{"formula": "TiZrSrBaO6", "sg": "No. 216", "xc": "SevenNet-l3i5 (machine-learned potential)", "remark": "doubtful: the cell and its end members may not have kept one structure", "alloy formation enthalpy from the Fm-3m parent compounds Ba2ZrTiO6 and Sr2ZrTiO6 [meV/atom]": 4.201}